Calculated properties

[PBE0] LuCoC2 [Amm2]: spin contribution to the Co magnetic moment = 0.00 μ_B
[MS2] cubic tricobalt tetraoxide [#227]: spin contribution to the Co magnetic moment = 2.31 μ_B; vs observed: ordered moment 3.26 μB (spinel, for Co, 4.2 K, Co2+ on tetrahedral A sites)